| Formula | Symmetry | Functional | Result |
|---|---|---|---|
| FeSrOS | P2_1/m | r2SCAN | E_f -1.7 eV per atom |
| C30H26F8N4O2 | P-1 | r2SCAN+rVV10 | average volume per atom 9 Å³/atom |
| RhTiMg | P4/nmm | r2SCAN | elastic shear modulus 68.2 GPa; elastic modulus 167 GPa; Poisson's ratio σ 0.22; ρ_calc 5.97 g/cm³; B 95.2 GPa; Ranganathan–Ostoja-Starzewski anisotropy index 0.36 |
| PdFe3P2 | Pmc2_1 | r2SCAN | largest magnetic moment from the spin density integrated over an atomic sphere 2.69 μ_B; relative energy of the lowest-lying non-altermagnetic spin structure (lowest altermagnet taken as zero) -108 meV per magnetic atom |
| Zr2Fe2Rh2GaAl | P-4m2 | r2SCAN | average volume per atom 15 Å³/atom |
| In2Ni4La3 | C2/m | r2SCAN | elastic stiffness constant C11 88.7 GPa; elastic stiffness constant C12 65.3 GPa; elastic stiffness constant C13 62.1 GPa; elastic stiffness constant C22 115 GPa; elastic stiffness constant C23 74.0 GPa; elastic stiffness constant C33 101 GPa |
| MgCu2O4 | Pbcm | HSE06 | computed bandgap energy 1.9 eV |
| AuNb6Ta5 | Immm | r2SCAN | E_f 0.0 eV per atom |
| CoNiCa2N2 | Pmmm | r2SCAN with spin–orbit coupling | orbital moment per Ni atom (M ∥ c) 0.031 μ_B; orbital moment per Co atom (M ∥ c) 0.069 μ_B; orbital contribution to the Ni magnetic moment with spins oriented along the a axis 0.033 μ_B; orbital contribution to the Co magnetic moment with spins oriented along the a axis 0.019 μ_B |
| Cr2Te2Se | R-3m | HSE06 | computed bandgap energy 0.7 eV |
| Sc4RuCu2In | R-3m | r2SCAN | number of electrons in occupied 5s states per In atom 1.3; normalized first moment of the occupied In 5s projected density of states about EF -6.03 eV; number of electrons in occupied 5p states per In atom 2.9; normalized first moment of the occupied In 5p projected density of states about EF -2.26 eV |
| RuRb2Br6 | Fm-3m | r2SCAN+rVV10 | energy above the convex hull 0.0 meV per atom; atomisation energy per atom 3.08 eV per atom; ρ_calc 4.53 g/cm³ |
| Pa2GdO6 | Immm | r2SCAN | average QTAIM charge of Gd 2.19 e; average QTAIM charge of Pa 2.85 e; average QTAIM charge of O -1.31 e |
| Ta5MnRu6 | Immm | r2SCAN | net magnetic moment μ 0.5 Bohr magnetons per atom |
| C7H5NO3S | P21/c | r2SCAN+rVV10 | density of states effective mass for electrons 14 m₀; effective conduction band density of states (300 K) 1.3e+21 cm⁻³; energy separation between the two lowest conduction bands 0.00 eV; hole eff. mass 4.5 m₀; valence-band density-of-states effective mass 4.4 m₀; effective density of states for holes at T = 300 K 2.3e+20 cm⁻³ |
| Mo2LuRbO8 | P-3m1 | HSE06 | computed smallest direct gap 5.58 eV; computed band-gap energy (incl. SOC) 5.53 eV; computed minimum direct band gap with spin-orbit coupling 5.55 eV |